- ordered Rb0.5KNa0.5Mg3SnO6 (C2/m), (001) facet, against: ZnO: band alignment (HSE06, as a correction to r2SCAN+rVV10) barrier for electrons from ZnO by HSE06 7.79 eV, barrier for holes from ZnO by HSE06 -5.30 eV, limiting barrier from ZnO by HSE06 -5.30 eV